ωB97X-D3(BJ) run on gaseous SF3⁻, singlet, anion of: sulfur trifluoride finished: ZPE correction = 0.165 eV
scalar-relativistic r2SCAN run on isolated neutral O–As atom pair, lowest electronic state found, interaction energy divided by the bare nuclear Coulomb repulsion (remark: not checked against measurements) finished: Coulomb screening factor for atoms 1 Å apart = 0.00874, Coulomb screening factor for atoms 1.1 Å apart = 0.00454, Coulomb screening factor for atoms 1.2 Å apart = 0.00174, Coulomb screening factor for atoms 1.3 Å apart = -5.7e-05, Coulomb screening factor for atoms 1.4 Å apart = -0.00116
DFT (r2SCAN) run on low-density non-crystalline InGaZnO₄ (mass density 5.24 g/cm³), 11 O atoms (those within 4 Å of the defect) at an O vacancy (charge +2; the missing O was bonded to 2 In and 2 Zn; nearest metals Zn at 2.3 Å, In at 2.5 Å, Zn at 3.1 Å, Ga at 3.3 Å and In at 3.3 Å) (remark: not checked against measurements; a learned potential made the glass; without the cell's charged background, about 0.2 eV higher per unit of positive charge) finished: initial-state ⟨EB(defect) − EB(no defect)⟩ for the O 1s level of the same atoms = 0.07 eV
harmonic transition-state theory on optB88-vdW//rev-vdW-DF2 run on reaction MoH2(Cp)* → MoH2* + (Cp)* on Si-terminated tetragonal MoSi2(112) (remark: the same calculation in rev-vdW-DF2 missed its lab check on barriers; a much lower path may exist; the saddle is mainly another motion than the bond's breaking) finished: log10 of the forward rate constant in s⁻¹ at 200 °C = -2.7, log10 of the forward rate constant in s⁻¹ at 300 °C = 0.2, log10 of the forward rate constant in s⁻¹ at 400 °C = 2.3
B2GP-PLYP-D3(BJ)//ωB97X-D3(BJ) run on gas-phase dissociative electron attachment e⁻ + InMe(OH) → In(OH) + CH3⁻ (remark: not checked against measurements) finished: 0 K thermochemical threshold energy = 0.60 eV
rev-vdW-DF2 run on a 5-layer stack of WS2 in AbA BaB AcA CaC AcA stacking, sites lettered from the bottom, anions in capitals (remark: not checked against measurements) finished: in-plane lattice parameter a constrained to the monolayer value = 3.170 Å, interlayer binding energy per interface = 22.79 meV Å⁻², Δφ (electrostatic potential in vacuum, above minus below) = -61.3 mV, out-of-plane 2D polarization (positive upward) = -0.543 pC/m
PBE0-D3(BJ) on r2SCAN+rVV10 geometries run on hydrogenated amorphous silicon carbide (SiC:H) with 42% H (modelled as Si40C44H60), one H2 molecule, at one cell's lowest site, centred 2.37 Å from the nearest atom of the undisturbed glass, closest contact H to H 2.32 Å (remark: not checked against measurements; the glass is a bond-switching model) finished: gas insertion energy E_ins (w.r.t. the free gas, negative for binding) = -0.13 eV
r2SCAN+rVV10 run on amorphous Si3N4 with 4.3 NH2 and 4.3 NH per nm², full inhibitor layer of acetylacetone (enol) (bound by Hacac + NH2* → C5H7O2* + NH3), 1.16 nm² cell, 3.4 molecules per nm² (remark: one patch of a glass that a learned potential made; the slab has a lower form; this layer may not form) finished: average O-Si bond length to the surface = 1.68 Å, mean fragment charge (Bader) for the largest adsorbed piece of a molecule = -0.87 e, change in the surface-normal dipole moment per cell compared with the uninhibited surface, positive if its positive end is on the vacuum side = -0.37 e Å
HSE06 on r2SCAN geometries run on 4H-SiC (P63mc) with As on 2.08% of the Si sites (1.0×10²¹ cm⁻³), periodic array of neutral dopants, site beside 4 C (quasi-cubic), at the undoped r2SCAN lattice, site symmetry 3m, no spin-orbit coupling (remark: not checked against measurements; another form is close in energy, and other methods may prefer it) finished: Fermi level position with respect to the conduction band edge (EF − Ec) = 0.316 eV
DFT (r2SCAN) run on non-crystalline Ga-Zn oxide of metal composition Ga:Zn = 2:1, Zn atom (neighbours O at 1.82 and 1.97 Å; nearest metal Ga at 2.58 Å; 1.52 Å from the defect) with the most spin in its sphere at an O vacancy (charge +1; the missing O was bonded to 1 Ga and 2 Zn; nearest metals Zn at 1.5 Å, Ga at 2.0 Å, Zn at 2.8 Å, Ga at 3.0 Å and Zn at 3.1 Å) (remark: a learned potential made the glass; this form is never the stable one in HSE06) finished: atomic s spin population ρs in the PAW sphere = 0.083 electrons, p contribution to the atom's net spin in its projector augmented-wave (PAW) sphere = 0.070 electrons, d spin density integrated over the atom's PAW sphere = 0.017 electrons
ωB97X-D3(BJ) run on reactant complex of the gas-phase oxidative addition CuCp + NH3 → CuH(NH2)Cp, 2S+1 = 1 finished: N-H internuclear distance for the bond broken in going from reactants to products = 1.02 Å, Mayer bond order of the N–H bond broken in the reaction = 0.97, distance between the Cu and N atoms that become bonded in the reaction = 1.98 Å, Mayer bond order (MBO) of the Cu–N bond created during the reaction = 0.49, distance between the Cu and H atoms that become bonded in the reaction = 2.53 Å, Mayer bond order (MBO) of the Cu–H bond created during the reaction = 0.00
PBEsol ΔSCF on r2SCAN+rVV10 geometries run on α-cristobalite SiO2(101) with 4.9 single silanols per nm², Cl atom (in Cl4W; bonded to W; Cl-W 2.29 Å; one of 2 alike) of the adsorbed product of the step O-H* + WCl5 → O-WCl4* + HCl, coverage 0.61 per nm² (remark: its lab check passed, but had no case like this; the product may have lower forms) finished: EB(Cl 2p3/2) (adsorbate-free surface E_vac = 0, calibrated to one experimental line) = 204.89 eV
r2SCAN with HSE06 band edges run on CuAu-ordered GaAlAs₂, C_Ga defect, chemically ordered alloy (remark: this method missed its lab check) finished: highest stable charge q = 1 e, minimum stable charge q_min = -1 e
PBEsol ΔSCF on r2SCAN+rVV10 geometries run on O-covered Mo(110) (0.50 ML, threefold sites, 2×1), N atom (in H6NSi3; bonded to 3 Si) of reacted trisilylamine (split into H6NSi3 (on Mo and O) and 3 × H (on Mo)), adsorbed at a surface density of 0.89 × 10¹⁴ per cm² (remark: its lab check passed, but had no case like this; other products may be lower) finished: N 1s binding energy (referenced to the Fermi level, calibrated to one measured line) = 397.78 eV
r2SCAN+rVV10 run on otherwise hydrogen-covered germanium (110) face, band of the antisymmetric stretch of H bonded to Ge and Si (one mode per cell) at the reacting site after the step SiH3* → SiH* + H2(g) (at two bonded surface atoms (Ge-SiH3 and Ge-H)), 1.4 nm² surface cell (remark: the product may have lower forms) finished: vibrational frequency in the harmonic approximation = 1266 cm-1, ω_harm (D in place of H) = 901 cm-1
LAK on r2SCAN geometries run on amorphous In-Ga oxide (In:Ga = 3:1), In atom (bonded to 5 O at 2.08 to 2.22 Å), defect-free, quenched sample 1 (remark: such values missed their lab check, which had only other elements; a learned potential made the glass) finished: ¹¹⁵In NMR quadrupolar coupling parameter C_Q = -253 MHz
DFT (r2SCAN) run on In-Ga-Zn oxide (amorphous, 1:2:1 metal atomic ratio), O atom (bonded to 1 In, 1 Ga and 1 Zn; 2.99 Å from the defect) at an O vacancy holding two H (charge 0; as two H on metals; the missing O was bonded to 1 Ga and 3 Zn; nearest metals Zn at 1.7 Å, Zn at 1.9 Å, Zn at 1.9 Å, Ga at 2.4 Å and In at 3.5 Å) (remark: such values missed their lab check; a learned potential made the glass; includes a lasting rearrangement of the glass) finished: ¹⁷O NMR quadrupolar coupling parameter C_Q = 4.92 MHz, asymmetry ηQ of the quadrupole coupling tensor = 0.15
DD-r2SCAN run on 4H-SiC in P63mc, As on Si's site next to a vacancy of C, on the hexagonal site of C and the hexagonal site of Si, net spin 1 μB at charge +2 and 0 μB at charge +1 finished: ε(+/2+) − Ev = 1.05 eV, Ec − ε(+/2+) = 2.45 eV
r2SCAN+rVV10//rev-vdW-DF2 run on SiI₂OCH(CH₂N(CH₃)₂)(CH₃) on the Ni-terminated δ-Ni₂Si(100) surface (b < a < c) (remark: the same calculation in rev-vdW-DF2 missed its lab check) finished: formation energy (against CH4(g), NH3(g), H2O(g), SiH4(g), HI(g) and H2(g)) = -1.18 eV
hybrid DFT (HSE06) run on O vacancy in the interfacial region between an amorphous Al₂O₃ film and the ZnO(112̄0) substrate, 3.8 Å into the ZnO from interface 1, total charge +1, reaction: H in the O vacancy → the vacancy + H on a nearby anion (remark: one path at one site in one model; the products have a lower arrangement; not checked against measurements) finished: barrier height for the reverse reaction = 1.25 eV, energy of the final state relative to the initial state = 0.78 eV
r2SCAN+rVV10 run on bulk CaF2 in Fm-3m, etch reaction CaF2(s) + HCl(g) → CaFCl(g) + HF(g) finished: overall reaction energy per removed atom = 4.35 eV
hybrid DFT (HSE06) run on an O vacancy near the interface of amorphous HfO2 on amorphous InGa3Zn2O8, 2.6 Å into the amorphous InGa3Zn2O8 from interface 2, at a site bonded to 1 Ga + 1 In + 1 Zn, Fermi level at the VBM of amorphous InGa3Zn2O8, against O2 molecules (remark: one site in one model; not converged with the cell's size; a lower structure may be missing; not checked against measurements) finished: formation energy (q = +2) = -1.97 eV
CCSD(T)//ωB97X-D3(BJ) run on gaseous InClI2, name: chlorodiiodoindium (remark: not checked against measurements; probably a little low, as the bonds to iodine come out too short) finished: electron affinity (vertical) = 1.15 eV, vertical detachment energy of the anion = 3.16 eV
scalar-relativistic LDA run on isolated neutral Sn–Xe atom pair, lowest potential curve found, separated-atom asymptote set to zero (remark: not checked against measurements) finished: interatomic potential at 2.4 Å = 1.209 eV, interatomic potential at 2.6 Å = 0.247 eV, interatomic potential at 2.8 Å = -0.171 eV, interatomic potential at 3 Å = -0.317 eV, interatomic potential at 3.25 Å = -0.326 eV
PBE0-D3(BJ)//ωB97X-D3(BJ) run on gaseous Rh(PH3)⁺, triplet, cation of: (phosphine)rhodium (remark: the singlet is spin-contaminated, so the true gap is probably about twice this) finished: electronic energy of the singlet state with respect to the triplet state = 0.29 eV
HSE06 ΔSCF on r2SCAN+rVV10 geometries run on Si₀.₅Ge₀.₅(100)-(2×1):H with one H per dimer atom, F atom (bonded to Si of the surface; one of 2 alike) of reacted SF6 (split into F4S (with no bond to the surface) and 2 × F (on Si)), adsorbed at a surface density of 0.82 × 10¹⁴ per cm² (remark: not checked against measurements; one random arrangement of the alloy; other products may be lower) finished: F 1s core-level shift with respect to S-bound F in gaseous SF₆ = -4.40 eV
r2SCAN+rVV10 run on HfSiO₄ (amorphous), one N2 molecule, one amorphous cell, at its Hf4Si2O6 ring bottleneck, nearest atom 1.96 Å from the center in the gas-free matrix, minimum penetrant–matrix distance N–O 2.51 Å (remark: a learned potential made the glass) finished: jump length across the barrier = 5.5 Å, largest net host-atom displacement for the hop across the barrier = 0.8 Å, activation energy for that single hop out of the shallower well (coarser computational settings) = 0.72 eV, activation energy for that single hop out of the deeper well (coarser computational settings) = 1.25 eV
DD-PBE0 on HSE06 geometries run on orthorhombic disilicon dinitride oxide in Cmc2₁, no. 36, Vac_O defect, charge -1, spin 1/2, about C1 symmetry, nucleus: Si with 3 N at 1.79 to 1.84 Å and 1 Si at 2.38 Å, with the most spin (remark: the isotropic part lacks core polarization) finished: A_iso(²⁹Si) = 17.1 MHz, anisotropic HF interaction constant b for ²⁹Si (defined by A∥ = a + 2b) = -19.4 MHz
DD-PBE0 on HSE06 geometries run on baddeleyite-type hafnia, Coᵢ defect, charge 0, spin 1/2, about C1 symmetry, nucleus: O with 1 Co at 1.98 Å and 4 Hf at 2.17 to 2.32 Å, 1.98 Å from the atom with the most spin finished: isotropic ¹⁷O hyperfine constant A_iso = -13.3 MHz, ¹⁷O anisotropic hfi parameter (A∥ − a)/2 = -1.44 MHz, ¹⁷O nuclear quadrupole coupling e²Qq/h = -2.53 MHz, Voronoi atomic spin population ρ = -0.012 electrons
DFT (r2SCAN) run on zincblende aluminum arsenide, Bᵢ defect finished: nearest-neighbour B–As distance, charge state +1 = 1.85 Å, nearest-neighbour B–Al distance, charge state 0 = 2.17 Å, nearest-neighbour B–Al distance, charge state -1 = 2.05 Å
optB88-vdW on rev-vdW-DF2 geometries run on bare Ru(0001) surface, ordered monolayer of the thiol C2H6S (R-SH → RS* + ½ H2, R = ethyl), grafting density 4.54 molecules/nm², 2 per simulation cell (remark: this kind of calculation missed its lab check; such changes were mostly too negative; noisy by about 0.05 eV) finished: change in work function after coating (Δφ) = -2.33 eV
DFT (r2SCAN) run on a-In₂O₃, O atom (bonded to 3 In; 3.58 Å from the defect) at interstitial H (charge -1; as H on metal; nearest metals In at 1.7 Å, In at 2.0 Å, In at 3.0 Å, In at 3.1 Å and In at 3.1 Å) (remark: not checked against measurements; a learned potential made the glass; usually not the lowest form at this charge; includes a lasting rearrangement of the glass; without the cell's charged background, about 0.2 eV higher per unit of positive charge; with the core hole its sign may differ) finished: initial-state chemical shift of the O 1s binding energy from its mean in the defect-free film = 0.12 eV, ΔEB(O 1s, initial state) with respect to the same site in the defect-free cell = 0.14 eV